Simulation summary

HSE06 predicts that substitutional W on an Hf site near the amorphous HfO2/amorphous SiO2 interface (at a depth of 0.3 Å in amorphous HfO2 from interface 2, 7-fold coordinated by O) (remark: one site in one model) has an integrated spin density in charge state -4 of 0.00 μB, a closest-neighbor bond length of the W atom, to O, charge state -4 of 2.087 Å and a net atomic charge on the W atom from IAO population analysis, charge state -4 of 0.73 e.
r2SCAN with a full core hole predicts that an O atom (of a hydroxyl; neighbours Ga at 1.89 Å (which has 4 O), In at 2.22 Å (6 O); H at 0.966 Å; 0.97 Å from the defect) at interstitial H (charge +1; as a hydroxyl; nearest metals Ga at 2.5 Å, In at 2.7 Å, In at 3.0 Å, In at 3.3 Å and Zn at 3.5 Å) in non-crystalline In–Ga–Zn oxide with [In]:[Ga]:[Zn] = 2:1:1 (remark: such values missed their lab check; a learned potential made the glass) has an O K-edge absorption onset shift relative to the same atom without the defect of 2.08 eV and an O K-edge XANES centroid shift (same atom, with defect minus without) of 1.07 eV.